Simulation summary

monoclinic ordered W$_{0.6}$Mo$_{0.4}$SSe (space group No. 8), isolated sheet, 1 layer by r2SCAN+D3(BJ) → orientationally averaged effective hole mass (harmonic average) 0.478 m_0
tetragonal Al$_2$MoO$_6$ (space group No. 136) by r2SCAN → orientationally averaged effective hole mass (harmonic average) 1.706 m_0
monoclinic K$_2$MgSSe$_3$Zr (space group No. 6) by MVS (remark: doubtful) → orientationally averaged effective hole mass (harmonic average) 0.603 m_0
orthorhombic ordered AlP$_{0.4}$As$_{0.6}$ (space group No. 44) by r2SCAN → orientationally averaged effective hole mass (harmonic average) 0.408 m_0
Ba3Ca3AsP5 (space group R3) by HSE12 → orientationally averaged effective hole mass (harmonic average) 0.705 m_0, energy of mixing ΔE$_{mix}$ (reference states: BaCaAs$_2$ and BaCaP$_2$, both in space group P$\bar{6}$m2) 3.726 meV per atom
orthorhombic LuS$_3$Y (space group No. 63) by r2SCAN → orientationally averaged effective hole mass (harmonic average) 0.624 m_0
rhombohedral As$_2$AuCs$_3$K$_2$ (space group No. 166) by HISS (remark: doubtful) → orientationally averaged effective hole mass (harmonic average) 1.082 m_0
monoclinic ClF$_3$H$_2$Na$_6$ (space group No. 8) by HSEsol (remark: doubtful) → orientationally averaged effective hole mass (harmonic average) 1.907 m_0
monoclinic Br$_2$CsFSn (space group No. 11) by r2SCAN+D3(BJ)+SOC → orientationally averaged effective hole mass (harmonic average) 1.404 m_0
monoclinic HfSSe (space group No. 15), isolated sheet, 2 layers by rev-vdW-DF2 → orientationally averaged effective hole mass (harmonic average) 0.220 m_0
orthorhombic AtHfN (space group No. 59) by r2SCAN+rVV10 → orientationally averaged effective hole mass (harmonic average) 0.292 m_0
InGa4P4As (space group R3m) by PBEsol → orientationally averaged effective hole mass (harmonic average) 0.178 m_0, isotropic shear modulus μ (Hill approximation) 45.15 GPa, aggregate Young's modulus Y (VRH) 113.2 GPa, C$_{11}$ 143.2 GPa, C$_{12}$ 45.71 GPa
monoclinic Ga$_2$SeTe$_4$ (space group No. 12) by r2SCAN+D3(BJ) → orientationally averaged effective hole mass (harmonic average) 0.316 m_0, isotropic shear modulus μ (Hill approximation) 14.07 GPa, aggregate Young's modulus Y (VRH) 34.44 GPa, ν$_{VRH}$ 0.224
monoclinic Br$_6$K$_5$Rb (space group No. 8) by PBEsol (remark: doubtful) → orientationally averaged effective hole mass (harmonic average) 1.420 m_0
As2Se3 (space group P-3m1), sheet, 1 layer by rVV10 → orientationally averaged effective hole mass (harmonic average) 0.555 m_0
rhombohedral ordered Mg$_{0.2}$Cd$_{0.2}$Zn$_{0.6}$Te (space group No. 160) by AM05 → orientationally averaged effective hole mass (harmonic average) 0.279 m_0
triclinic I$_2$PdSe (space group No. 2) by r2SCAN (remark: doubtful: the gap is so narrow that the bands may be inverted) → orientationally averaged effective hole mass (harmonic average) 0.643 m_0
orthorhombic ordered Sr$_{0.5}$Ca$_{0.5}$Ag$_2$GeS$_4$ (space group No. 16) by PBEsol (remark: doubtful: the gap is so narrow that the bands may be inverted) → orientationally averaged effective hole mass (harmonic average) 0.361 m_0
monoclinic O$_3$PbTi (space group No. 11) by HSE12 → orientationally averaged effective hole mass (harmonic average) 1.077 m_0
monoclinic Ge$_2$MgO$_3$ (space group No. 12) by LDA → orientationally averaged effective hole mass (harmonic average) 1.477 m_0
orthorhombic CaCl$_2$O$_4$ (space group No. 68), isolated sheet, 1 layer by rVV10 (remark: doubtful) → orientationally averaged effective hole mass (harmonic average) 4.271 m_0
monoclinic Cd$_3$Hg$_2$O$_6$Zn (space group No. 8) by r2SCAN (remark: doubtful) → orientationally averaged effective hole mass (harmonic average) 1.063 m_0
CdSnO3 (space group R3c) by PBEsol+D3 → orientationally averaged effective hole mass (harmonic average) 2.354 m_0
monoclinic ordered In$_{0.25}$Ga$_{0.75}$Se (space group No. 10), isolated sheet, 2 layers by r2SCAN-L → orientationally averaged effective hole mass (harmonic average) 3.090 m_0